At the r²SCAN level, an O atom (bonded to 2 In and 1 Ga; 3.79 Å from the defect) at interstitial H (charge -1; as H on metal; nearest metals Ga at 1.5 Å, Ga at 2.2 Å, Ga at 2.6 Å, Ga at 3.2 Å and Ga at 3.3 Å) in amorphous In-Ga mixed oxide with a molar In-to-Ga ratio of 1:5 (remark: not checked against measurements; a learned potential made the glass; usually not the lowest form at this charge; without the cell's charged background, about 0.2 eV higher per unit of positive charge; with the core hole its sign may differ) shows an O 1s XPS binding energy shift (initial-state approximation) referenced to the mean of all O sites in the defect-free film of -0.07 eV and a ΔE_B(O 1s, initial state) with respect to the same site in the defect-free cell of 0.03 eV. According to r²SCAN, an O atom (bonded to 2 Ga and 1 Zn; 3.99 Å from the defect) at interstitial H (charge -1; as a hydroxyl; nearest metals Ga at 2.4 Å, Zn at 2.6 Å, Zn at 2.7 Å, Zn at 3.1 Å and Ga at 3.2 Å) in amorphous Ga-Zn oxide (Ga:Zn = 2:1) (remark: not checked against measurements; a learned potential made the glass; metals trap two of the electrons; without the cell's charged background, about 0.2 eV higher per unit of positive charge; with the core hole its sign may differ) has an O 1s XPS binding energy shift (initial-state approximation) referenced to the mean of all O sites in the defect-free film of -0.23 eV and a ΔE_B(O 1s, initial state) with respect to the same site in the defect-free cell of 0.01 eV. At the r²SCAN level, an O atom (bonded to 3 Ga; 3.43 Å from the defect) at an O vacancy (charge +2; the missing O was bonded to 3 Ga; nearest metals Ga at 1.9 Å, Ga at 1.9 Å, Ga at 2.0 Å, Ga at 3.1 Å and Ga at 3.2 Å) in a-Ga2O3 (remark: not checked against measurements; a learned potential made the glass; without the cell's charged background, about 0.2 eV higher per unit of positive charge; with the core hole its sign may differ) shows an O 1s XPS binding energy shift (initial-state approximation) referenced to the mean of all O sites in the defect-free film of 0.54 eV and a ΔE_B(O 1s, initial state) with respect to the same site in the defect-free cell of 0.10 eV. According to r²SCAN, an O atom (neighbours Zn at 1.94 Å (which has 4 O), Zn at 2.03 Å (4 O), Zn at 2.11 Å (4 O), In at 2.13 Å (6 O); 3.46 Å from the defect) at an O vacancy (charge +2; the missing O was bonded to 2 In and 2 Zn; nearest metals Zn at 2.1 Å, In at 2.2 Å, In at 2.3 Å, Zn at 2.5 Å and Ga at 2.7 Å) in amorphous InGaZnO4 cooled from the melt at 3 K/ps (remark: not checked against measurements; a learned potential made the glass; includes a lasting rearrangement of the glass; without the cell's charged background, about 0.2 eV higher per unit of positive charge; with the core hole its sign may differ) has an O 1s XPS binding energy shift (initial-state approximation) referenced to the mean of all O sites in the defect-free film of -0.11 eV and a ΔE_B(O 1s, initial state) with respect to the same site in the defect-free cell of 0.62 eV. According to r²SCAN, an O atom (bonded to 1 Ga and 2 Zn; 3.24 Å from the defect) at an O vacancy holding one H (charge +1; as H on metal; the missing O was bonded to 1 Ga and 3 Zn; nearest metals Ga at 1.8 Å, Zn at 2.0 Å, Zn at 2.5 Å, Zn at 2.7 Å and Ga at 3.2 Å) in amorphous Ga-Zn mixed oxide with a molar Ga-to-Zn ratio of 1:5 (remark: not checked against measurements; a learned potential made the glass; without the cell's charged background, about 0.2 eV higher per unit of positive charge; with the core hole its sign may differ) has an O 1s XPS binding energy shift (initial-state approximation) referenced to the mean of all O sites in the defect-free film of 0.20 eV and a ΔE_B(O 1s, initial state) with respect to the same site in the defect-free cell of 0.36 eV. At the r²SCAN level, an O atom (bonded to 4 In; 3.59 Å from the defect) at interstitial H (charge +1; as a hydroxyl; nearest metals In at 2.4 Å, In at 2.4 Å, In at 2.5 Å, In at 2.7 Å and In at 3.5 Å) in a-In2O3 (remark: not checked against measurements; a learned potential made the glass; the structure isn't a minimum in HSE06; without the cell's charged background, about 0.2 eV higher per unit of positive charge; with the core hole its sign may differ) shows an O 1s XPS binding energy shift (initial-state approximation) referenced to the mean of all O sites in the defect-free film of 0.33 eV and a ΔE_B(O 1s, initial state) with respect to the same site in the defect-free cell of 0.25 eV. According to r²SCAN, an O atom (bonded to 1 In, 1 Ga and 1 Zn; 2.95 Å from the defect) at interstitial H (charge -1; as H on metal; nearest metals Zn at 1.7 Å, Zn at 1.7 Å, Ga at 2.6 Å, Ga at 3.0 Å and Zn at 3.6 Å) in amorphous In-Ga-Zn-O (In:Ga:Zn = 1:3:2) (remark: not checked against measurements; a learned potential made the glass; usually not the lowest form at this charge; without the cell's charged background, about 0.2 eV higher per unit of positive charge; with the core hole its sign may differ) has an O 1s XPS binding energy shift (initial-state approximation) referenced to the mean of all O sites in the defect-free film of -0.46 eV and a ΔE_B(O 1s, initial state) with respect to the same site in the defect-free cell of 0.06 eV. At the r²SCAN level, an O atom (bonded to 3 Ga; 3.05 Å from the defect) at an O vacancy holding two H (charge +2; as one H on metal and a hydroxyl; the missing O was bonded to 2 Ga and 1 Zn; nearest metals Ga at 1.8 Å, Ga at 2.1 Å, Zn at 2.5 Å, Ga at 2.9 Å and Ga at 3.1 Å) in amorphous Ga-Zn mixed oxide with a molar Ga-to-Zn ratio of 5:1 (remark: not checked against measurements; a learned potential made the glass; without the cell's charged background, about 0.2 eV higher per unit of positive charge; with the core hole its sign may differ) shows an O 1s XPS binding energy shift (initial-state approximation) referenced to the mean of all O sites in the defect-free film of 0.52 eV and a ΔE_B(O 1s, initial state) with respect to the same site in the defect-free cell of 0.61 eV. According to r²SCAN, an O atom (bonded to 2 In and 1 Zn; 2.79 Å from the defect) at an O vacancy (charge +2; the missing O was bonded to 3 In and 1 Zn; nearest metals In at 2.5 Å, In at 2.6 Å, Zn at 2.7 Å, In at 2.9 Å and In at 3.4 Å) in amorphous In-Ga-Zn-O (In:Ga:Zn = 3:1:1) (remark: not checked against measurements; a learned potential made the glass; without the cell's charged background, about 0.2 eV higher per unit of positive charge; with the core hole its sign may differ) has an O 1s XPS binding energy shift (initial-state approximation) referenced to the mean of all O sites in the defect-free film of -0.11 eV and a ΔE_B(O 1s, initial state) with respect to the same site in the defect-free cell of 0.01 eV. According to r²SCAN, an O atom (neighbours Ga at 1.86 Å (which has 4 O), Ga at 1.90 Å (5 O), In at 2.07 Å (5 O); 3.8 Å from the defect) at an O vacancy (charge 0; the missing O was bonded to 1 In and 2 Ga; nearest metals Ga at 1.7 Å, In at 1.8 Å, Ga at 2.4 Å, Ga at 3.4 Å and Ga at 3.4 Å) in amorphous In-Ga oxide (In:Ga = 1:2) (remark: not checked against measurements; a learned potential made the glass; it may ionize in a larger cell; with the core hole its sign may differ) has an O 1s XPS binding energy shift (initial-state approximation) referenced to the mean of all O sites in the defect-free film of 0.27 eV and a ΔE_B(O 1s, initial state) with respect to the same site in the defect-free cell of 0.41 eV. At the r²SCAN level, an O atom (bonded to 1 In and 3 Zn; 2.56 Å from the defect) at an O vacancy (charge 0; the missing O was bonded to 3 In and 1 Zn; nearest metals In at 2.2 Å, In at 2.3 Å, Zn at 2.4 Å, Zn at 3.2 Å and Zn at 3.2 Å) in amorphous In-Ga-Zn oxide (In:Ga:Zn = 2:1:3) (remark: not checked against measurements; a learned potential made the glass; it may ionize in a larger cell; includes a lasting rearrangement of the glass; with the core hole its sign may differ) shows an O 1s XPS binding energy shift (initial-state approximation) referenced to the mean of all O sites in the defect-free film of 0.50 eV and a ΔE_B(O 1s, initial state) with respect to the same site in the defect-free cell of 0.03 eV. At the r²SCAN level, an O atom (bonded to 3 In; 3.19 Å from the defect) at interstitial H (charge -1; as H on metal; nearest metals Zn at 1.7 Å, In at 2.0 Å, Ga at 3.0 Å, In at 3.3 Å and Zn at 3.4 Å) in amorphous In-Ga-Zn-O (In:Ga:Zn = 3:2:1) (remark: not checked against measurements; a learned potential made the glass; usually not the lowest form at this charge; includes a lasting rearrangement of the glass; without the cell's charged background, about 0.2 eV higher per unit of positive charge; with the core hole its sign may differ) shows an O 1s XPS binding energy shift (initial-state approximation) referenced to the mean of all O sites in the defect-free film of -0.18 eV and a ΔE_B(O 1s, initial state) with respect to the same site in the defect-free cell of -0.03 eV. According to r²SCAN, an O atom (bonded to 3 In and 1 Zn; 3.19 Å from the defect) at an O vacancy holding two H (charge +2; as one H on metal and a hydroxyl; the missing O was bonded to 3 In; nearest metals In at 2.0 Å, In at 2.1 Å, In at 2.3 Å, Zn at 3.4 Å and In at 3.6 Å) in amorphous In-Zn mixed oxide with a molar In-to-Zn ratio of 5:1 (remark: not checked against measurements; a learned potential made the glass; without the cell's charged background, about 0.2 eV higher per unit of positive charge; with the core hole its sign may differ) has an O 1s XPS binding energy shift (initial-state approximation) referenced to the mean of all O sites in the defect-free film of 0.64 eV and a ΔE_B(O 1s, initial state) with respect to the same site in the defect-free cell of 0.34 eV. According to r²SCAN, an O atom (bonded to 2 In and 1 Ga; 3.65 Å from the defect) at an O vacancy (charge +2; the missing O was bonded to 2 In and 1 Ga; nearest metals In at 1.4 Å, In at 2.5 Å, Zn at 2.9 Å, Ga at 3.0 Å and Zn at 3.3 Å) in amorphous In-Ga-Zn-O (In:Ga:Zn = 5:1:3) (remark: not checked against measurements; a learned potential made the glass; includes a lasting rearrangement of the glass; without the cell's charged background, about 0.2 eV higher per unit of positive charge; with the core hole its sign may differ) has an O 1s XPS binding energy shift (initial-state approximation) referenced to the mean of all O sites in the defect-free film of -0.35 eV and a ΔE_B(O 1s, initial state) with respect to the same site in the defect-free cell of -0.23 eV. According to r²SCAN, an O atom (bonded to 1 In, 1 Ga and 1 Zn; 3.24 Å from the defect) at an O vacancy holding one H (charge -1; as H on metal; the missing O was bonded to 3 In and 1 Zn; nearest metals In at 1.9 Å, Zn at 2.2 Å, In at 2.3 Å, In at 2.5 Å and Ga at 3.2 Å) in amorphous In-Ga-Zn oxide (In:Ga:Zn = 4:1:1) (remark: not checked against measurements; a learned potential made the glass; it may ionize in a larger cell; metals trap two of the electrons, and in HSE06 such forms are almost never as stable as charge +1; without the cell's charged background, about 0.2 eV higher per unit of positive charge; with the core hole its sign may differ) has an O 1s XPS binding energy shift (initial-state approximation) referenced to the mean of all O sites in the defect-free film of 0.36 eV and a ΔE_B(O 1s, initial state) with respect to the same site in the defect-free cell of 0.07 eV. According to r²SCAN, an O atom (bonded to 2 Ga and 2 Zn; 2.85 Å from the defect) at an O vacancy holding two H (charge +2; as one H on metal and a hydroxyl; the missing O was bonded to 2 Ga and 1 Zn; nearest metals Ga at 1.9 Å, Ga at 1.9 Å, Ga at 2.9 Å, Zn at 3.0 Å and Zn at 3.3 Å) in amorphous Ga-Zn oxide (Ga:Zn = 1:2) (remark: not checked against measurements; a learned potential made the glass; without the cell's charged background, about 0.2 eV higher per unit of positive charge; with the core hole its sign may differ) has an O 1s XPS binding energy shift (initial-state approximation) referenced to the mean of all O sites in the defect-free film of 0.59 eV and a ΔE_B(O 1s, initial state) with respect to the same site in the defect-free cell of 0.52 eV. At the r²SCAN level, an O atom (bonded to 1 Ga and 2 Zn; 3.27 Å from the defect) at an O vacancy (charge +2; the missing O was bonded to 3 Ga; nearest metals Ga at 1.8 Å, Ga at 1.8 Å, Ga at 2.3 Å, Zn at 3.3 Å and Zn at 3.4 Å) in amorphous Ga-Zn oxide (Ga:Zn = 1:1) (remark: not checked against measurements; a learned potential made the glass; includes a lasting rearrangement of the glass; without the cell's charged background, about 0.2 eV higher per unit of positive charge; with the core hole its sign may differ) shows an O 1s XPS binding energy shift (initial-state approximation) referenced to the mean of all O sites in the defect-free film of -0.27 eV and a ΔE_B(O 1s, initial state) with respect to the same site in the defect-free cell of -0.08 eV. At the r²SCAN level, an O atom (neighbours Zn at 1.96 Å (which has 4 O), Zn at 2.01 Å (5 O), Zn at 2.06 Å (5 O), In at 2.11 Å (4 O); 2.49 Å from the defect) at interstitial H (charge -1; as H on metal; nearest metals Zn at 1.7 Å, In at 1.9 Å, Zn at 2.7 Å, Zn at 2.8 Å and Zn at 3.0 Å) in amorphous In-Zn oxide (In:Zn = 1:5) (remark: not checked against measurements; a learned potential made the glass; usually not the lowest form at this charge; includes a lasting rearrangement of the glass; without the cell's charged background, about 0.2 eV higher per unit of positive charge; with the core hole its sign may differ) shows an O 1s XPS binding energy shift (initial-state approximation) referenced to the mean of all O sites in the defect-free film of -0.40 eV and a ΔE_B(O 1s, initial state) with respect to the same site in the defect-free cell of -0.48 eV. According to r²SCAN, an O atom (bonded to 2 Ga and 1 Zn; 3.22 Å from the defect) at an O vacancy holding one H (charge -1; as H on metal; the missing O was bonded to 1 In and 2 Ga; nearest metals Ga at 1.9 Å, Ga at 1.9 Å, Zn at 3.0 Å, Ga at 3.1 Å and Ga at 3.2 Å) in amorphous In-Ga-Zn oxide (In:Ga:Zn = 1:2:1) (remark: not checked against measurements; a learned potential made the glass; it may ionize in a larger cell; metals trap two of the electrons, and in HSE06 such forms are almost never as stable as charge +1; includes a lasting rearrangement of the glass; without the cell's charged background, about 0.2 eV higher per unit of positive charge; with the core hole its sign may differ) has an O 1s XPS binding energy shift (initial-state approximation) referenced to the mean of all O sites in the defect-free film of 0.34 eV and a ΔE_B(O 1s, initial state) with respect to the same site in the defect-free cell of -0.14 eV. At the r²SCAN level, an O atom (bonded to 1 In and 2 Ga; 3.07 Å from the defect) at an O vacancy (charge 0; the missing O was bonded to 2 In and 2 Ga; nearest metals Ga at 1.6 Å, In at 2.1 Å, Ga at 2.2 Å, In at 2.4 Å and Ga at 3.4 Å) in amorphous In-Ga mixed oxide with a molar In-to-Ga ratio of 2:1 (remark: not checked against measurements; a learned potential made the glass; the structure isn't a minimum in HSE06; with the core hole its sign may differ) shows an O 1s XPS binding energy shift (initial-state approximation) referenced to the mean of all O sites in the defect-free film of -0.36 eV and a ΔE_B(O 1s, initial state) with respect to the same site in the defect-free cell of -0.01 eV. At the r²SCAN level, an O atom (bonded to 2 In and 2 Zn; 3.43 Å from the defect) at interstitial H (charge +1; as a hydroxyl; nearest metals Zn at 2.3 Å, Zn at 2.4 Å, Zn at 2.5 Å, Zn at 2.8 Å and In at 3.3 Å) in amorphous In-Zn mixed oxide with a molar In-to-Zn ratio of 1:3 (remark: not checked against measurements; a learned potential made the glass; includes a lasting rearrangement of the glass; without the cell's charged background, about 0.2 eV higher per unit of positive charge; with the core hole its sign may differ) shows an O 1s XPS binding energy shift (initial-state approximation) referenced to the mean of all O sites in the defect-free film of 0.41 eV and a ΔE_B(O 1s, initial state) with respect to the same site in the defect-free cell of 0.35 eV. At the r²SCAN level, an O atom (bonded to 1 In and 2 Ga; 2.59 Å from the defect) at interstitial H (charge -1; as H on metal; nearest metals In at 1.7 Å, In at 3.0 Å, Ga at 3.1 Å, Ga at 3.3 Å and Ga at 3.6 Å) in amorphous In-Ga-Zn-O (In:Ga:Zn = 2:3:1) (remark: not checked against measurements; a learned potential made the glass; usually not the lowest form at this charge; without the cell's charged background, about 0.2 eV higher per unit of positive charge; with the core hole its sign may differ) shows an O 1s XPS binding energy shift (initial-state approximation) referenced to the mean of all O sites in the defect-free film of -0.45 eV and a ΔE_B(O 1s, initial state) with respect to the same site in the defect-free cell of -0.23 eV. According to r²SCAN, an O atom (bonded to 1 In, 1 Ga and 2 Zn; 3.87 Å from the defect) at interstitial H (charge -1; as H on metal; nearest metals Ga at 1.7 Å, In at 1.9 Å, In at 2.3 Å, Zn at 3.2 Å and Ga at 3.5 Å) in amorphous In-Ga-Zn-O (In:Ga:Zn = 3:1:2) (remark: not checked against measurements; a learned potential made the glass; usually not the lowest form at this charge; without the cell's charged background, about 0.2 eV higher per unit of positive charge; with the core hole its sign may differ) has an O 1s XPS binding energy shift (initial-state approximation) referenced to the mean of all O sites in the defect-free film of 0.51 eV and a ΔE_B(O 1s, initial state) with respect to the same site in the defect-free cell of 0.07 eV. At the r²SCAN level, an O atom (bonded to 4 Zn; 3.70 Å from the defect) at interstitial H (charge +1; as a hydroxyl; nearest metals Zn at 2.4 Å, Zn at 2.6 Å, Ga at 2.6 Å, In at 2.8 Å and Ga at 2.8 Å) in amorphous In-Ga-Zn-O (In:Ga:Zn = 1:1:2) (remark: not checked against measurements; a learned potential made the glass; without the cell's charged background, about 0.2 eV higher per unit of positive charge; with the core hole its sign may differ) shows an O 1s XPS binding energy shift (initial-state approximation) referenced to the mean of all O sites in the defect-free film of -0.03 eV and a ΔE_B(O 1s, initial state) with respect to the same site in the defect-free cell of 0.20 eV.